Simulation summary

| Formula | Symmetry | Functional | Result |
|---|---|---|---|
| Pd$_{5}$AuAs | P4/mmm, #123 | r2SCAN meta-GGA | ε′(633 nm) -4.7; ε″(633 nm) 18 |
| C$_{7}$H$_{8}$N$_{2}$O$_{3}$S | P-1, #2 | HSE06 hybrid DFT | calculated minimum direct energy gap 4.56 eV; calculated band gap including spin-orbit coupling 4.52 eV |
| CaMnInBr5 | C2/c | HSE06 hybrid DFT | calculated minimum direct energy gap 4.12 eV |
| Ta2RuPtSn2 | I-42d | r2SCAN meta-GGA | tantalum 5d occupation number per atom 3.8; Ta 5d-band center vs. VBM (occupied states) -2.04 eV; ruthenium 4d occupation number per atom 7.4; Ru 4d-band center vs. VBM (occupied states) -2.26 eV; platinum 5d occupation number per atom 8.8; Pt 5d-band center vs. VBM (occupied states) -4.30 eV |